{"formula": "tetragonal Zn2Pt9Sb", "sg": "P4/mmm", "xc": "r2SCAN", "E_form [eV per atom]": -0.3}
{"formula": "orthorhombic GaYBa2Te5", "sg": "Cmc2_1", "case": "(061) surface plane", "xc": "r2SCAN", "remark": "perhaps lowered by a distortion", "γ_surf [J/m^2]": 0.5}
{"formula": "monoclinic TaHfSe4", "sg": "C2/m", "xc": "r2SCAN+D4", "magnetic moment [Bohr magnetons per atom]": 0.0}
{"formula": "triclinic OsY11F36", "sg": "P1", "xc": "r2SCAN", "cell volume per atom [Å³/atom]": 11}
{"formula": "monoclinic ScTe3", "sg": "P2_1/m", "xc": "r2SCAN+rVV10", "cell volume per atom [Å³/atom]": 30}
{"formula": "hexagonal Mg2Pb3O8", "sg": "P6_3mc", "xc": "HSE06", "cell volume per atom [Å³/atom]": 13}
{"formula": "monoclinic Ta2Zn3O8", "sg": "C2/c", "xc": "r2SCAN+rVV10", "magnetic moment [Bohr magnetons per atom]": 0.0}
{"formula": "Ca5Bi3O", "sg": "I4/mcm", "xc": "r2SCAN", "E_form [eV per atom]": -1.5}
{"formula": "Ca2Zn2As3", "sg": "C2/m", "xc": "r2SCAN", "magnetic moment [Bohr magnetons per atom]": 0.0}
{"formula": "monoclinic RuPS", "sg": "P2_1/c", "xc": "r2SCAN+rVV10", "magnetic moment [Bohr magnetons per atom]": 0.0}
{"formula": "monoclinic Ga2Te3", "sg": "Cc", "xc": "r2SCAN", "r2SCAN-calculated ε_inf": 9.57}
{"formula": "cubic PdMgY4", "sg": "F-43m", "case": "(110) surface plane", "xc": "r2SCAN", "γ_surf [J/m^2]": 1.1}
{"formula": "monoclinic Mg3TeSe2", "sg": "Cc", "xc": "a fit to the RPA's screening (on r2SCAN's bands)", "inverse range of the dielectric screening [Å⁻¹]": 1.12}
{"formula": "M-TaTbO4", "xc": "r2SCAN", "theoretical density [g cm⁻³]": 9.04, "energy relative to the most stable decomposition products [meV/atom]": -66}
{"formula": "tetragonal Ba6Ga2O10", "sg": "I4/m", "xc": "a search for surface states (r2SCAN)", "theoretical energy range of the band gap covered by surface states [eV]": 0.26, "theoretical in-gap extent of occupied surface states above the bulk VBM [eV]": 0.26, "theoretical band gap narrowing due to unoccupied surface states [eV]": 0.00}
{"formula": "monoclinic ordered Cd0.2Zn0.8O", "sg": "Cc", "xc": "r2SCAN", "magnetic moment [Bohr magnetons per atom]": 0.0}